Simulation summary

r2SCAN+rVV10//rev-vdW-DF2 gives CH$_{3}$N* decomposition to CH$_{3}$* + N* on the mixed N–Ti termination of TiN(100) (remark: the same calculation in rev-vdW-DF2 missed its lab check) an activation barrier from the adsorbed reactant of 2.81 eV.

optB88-vdW//rev-vdW-DF2 gives the reaction Cu(hfac)2* → Cu(CF3C(O)CC(CF3)O)(hfac)* + H* on Cu(111) (hfac: hexafluoroacetylacetonate) (remark: the same calculation in rev-vdW-DF2 missed its lab check; the barrier may be too low, as DFT didn't follow the whole path) an activation barrier from the adsorbed reactant of 1.32 eV and an energy of the transition state relative to the gas-phase reactant of -0.72 eV.

RPBE//rev-vdW-DF2 predicts that the reaction Ru(PhEt)* → Ru(cyclo[C(CH2CH2)CHCHCHCHCH])* + H* on Ru(10-15) (PhEt: ethylbenzene) has an activation barrier from the adsorbed reactant of 0.41 eV.

rev-vdW-DF2 gives the reaction Mo(CH2CHCH2)Cp(CO)* → Mo(CH2CHCH2)(CO)* + (Cp)* on Mo(111) (remark: this method missed its lab check; DFT didn't follow the whole path) an activation barrier from the adsorbed reactant of 0.48 eV.

optB88-vdW//rev-vdW-DF2 predicts that the H-transfer step from adsorbed CH$_{2}$CHC to the Ir(211) surface, CH$_{2}$CHC* → CH$_{2}$CC* + H* (remark: the same calculation in rev-vdW-DF2 missed its lab check) has an activation barrier from the adsorbed reactant of 0.49 eV.

optB88-vdW//rev-vdW-DF2 predicts that the elementary step Al(CH$_{3}$)BrCl* → AlBrCl* + CH$_{3}$* on Al-terminated γ-phase TiAl(110) (remark: the same calculation in rev-vdW-DF2 missed its lab check) has an activation barrier from the adsorbed reactant of 0.36 eV and an energy of the transition state relative to the gas-phase reactant of -1.40 eV.

rev-vdW-DF2 predicts that CH$_{3}$NH(ads) → CH$_{3}$N(ads) + H(ads) on Si-terminated tetragonal WSi$_{2}$(112) (remark: this method missed its lab check; the surface itself rearranges) has an activation barrier from the adsorbed reactant of 1.60 eV.

r2SCAN+rVV10//rev-vdW-DF2 gives SiF$_{2}$(ads) → SiF(ads) + F(ads) on Si-terminated tetragonal MoSi$_{2}$(112) (remark: the same calculation in rev-vdW-DF2 missed its lab check; the surface itself rearranges) an activation barrier from the adsorbed reactant of 0.65 eV and an energy of the transition state relative to the gas-phase reactant of -1.58 eV.

r2SCAN+rVV10//rev-vdW-DF2 gives the reaction H2* → 2 H* on Ni-terminated δ-Ni2Si(100) (axes b < a < c) (remark: the same calculation in rev-vdW-DF2 missed its lab check) an activation barrier from the adsorbed reactant of 0.41 eV and an energy of the transition state relative to the gas-phase reactant of -0.32 eV.

optB88-vdW//rev-vdW-DF2 gives the reaction CHNH* → HCN* + H* on Al/Sc-terminated Al3Sc(111) (remark: the same calculation in rev-vdW-DF2 missed its lab check) an activation barrier from the adsorbed reactant of 1.20 eV.

rev-vdW-DF2 gives HCN(a) → CN(a) + H(a) on the Si-terminated (111) face of CoSi$_{2}$ (remark: this method missed its lab check) an activation barrier from the adsorbed reactant of 1.19 eV and an energy of the transition state relative to the gas-phase reactant of -0.16 eV.

optB88-vdW//rev-vdW-DF2 predicts that NH$_{3}$* → NH$_{2}$* + H* on Al/Rh-terminated RhAl(110) (remark: the same calculation in rev-vdW-DF2 missed its lab check) has an activation barrier from the adsorbed reactant of 1.10 eV and an energy of the transition state relative to the gas-phase reactant of 0.25 eV.

r2SCAN+rVV10//rev-vdW-DF2 gives the reaction Al(C2H5)(CH3)* → Al(C2H5)* + CH3* on Al-terminated Al3Ta(110) (remark: the same calculation in rev-vdW-DF2 missed its lab check; the saddle has no imaginary mode on a rigid slab) an activation barrier from the adsorbed reactant of 0.38 eV.

RPBE//rev-vdW-DF2 gives the reaction Ti(cyclo[CCHCHCHCH])Cl3* → TiCl3* + cyclo[CCHCHCHCH]* on Si-terminated C54-TiSi2(111) an activation barrier from the adsorbed reactant of 1.60 eV.

RPBE//rev-vdW-DF2 gives the H-transfer step from adsorbed NH$_{3}$ to the Ni(111) surface, NH$_{3}$* → NH$_{2}$* + H* an activation barrier from the adsorbed reactant of 1.45 eV and an energy of the transition state relative to the gas-phase reactant of 0.98 eV.

RPBE//rev-vdW-DF2 predicts that the reaction SiH4* → SiH3* + H* on Ni/Si-terminated NiSi(111) precovered with 1.3 (Cp) per nm² (surface cell area 1.54 nm²) (remark: an adsorbed state may be short-lived; the barrier may be too low, as DFT didn't follow the whole path; the reactant is unbound in this method, so this means little) has an activation barrier from the adsorbed reactant of 0.23 eV.

r2SCAN+rVV10//rev-vdW-DF2 predicts that the reaction Al(C2H5)F2* → Al(C2H5)F* + F* on Al-terminated RuAl(100) (remark: the same calculation in rev-vdW-DF2 missed its lab check) has an activation barrier from the adsorbed reactant of 1.27 eV and an energy of the transition state relative to the gas-phase reactant of -1.54 eV.

optB88-vdW//rev-vdW-DF2 gives the reaction Al(N(CH3)2)(iPr-amd)* → Al(iPr-amd)* + N(CH3)2* on Al/Ni-terminated NiAl(110) (iPr-amd: N,N'-diisopropylacetamidinate) (remark: the same calculation in rev-vdW-DF2 missed its lab check; the saddle has no imaginary mode on a rigid slab; the saddle is mainly another motion than the bond's breaking) an activation barrier from the adsorbed reactant of 1.05 eV.

RPBE//rev-vdW-DF2 predicts that CH$_{3}$CH(CH$_{3}$)NC(CH$_{3}$)NC(CH$_{2}$)CH$_{3}$* → CH$_{3}$CH(CH$_{3}$)NC(CH$_{3}$)NC(CH)CH$_{3}$* + H* on Co/Si-terminated CoSi(100) (remark: the top lies below the separated reactants or products) has an activation barrier from the adsorbed reactant of 1.24 eV.

RPBE//rev-vdW-DF2 gives the reaction CNH2* → CNH* + H* on Al-terminated Al3Ti(110) an activation barrier from the adsorbed reactant of 1.18 eV.

r2SCAN+rVV10//rev-vdW-DF2 gives H loss from Ta(NH$_{3}$)F* to give Ta(NH$_{2}$)F* and H* on the N-terminated (10-11) facet of epsilon-TaN (remark: the same calculation in rev-vdW-DF2 missed its lab check) an activation barrier from the adsorbed reactant of 0.59 eV.

RPBE//rev-vdW-DF2 predicts that CH$_{3}$C(CH$_{2}$)CH$_{3}$(a) → CH$_{3}$C(CH)CH$_{3}$(a) + H(a) on the Si-terminated (10-12) face of TaSi$_{2}$ (remark: the reactant is unbound in this method, so this means little) has an activation barrier from the adsorbed reactant of 0.74 eV.

optB88-vdW//rev-vdW-DF2 gives CH$_{3}$NC(CH$_{2}$)NCH$_{2}$(ads) → CH$_{3}$NC(CH$_{2}$)N(ads) + CH$_{2}$(ads) on NiSi$_{2}$(111) with Si termination (remark: the same calculation in rev-vdW-DF2 missed its lab check) an activation barrier from the adsorbed reactant of 1.06 eV.

optB88-vdW//rev-vdW-DF2 predicts that HCO* → CH* + O* on Al/Co-terminated CoAl(110) (remark: the same calculation in rev-vdW-DF2 missed its lab check) has an activation barrier from the adsorbed reactant of 0.45 eV.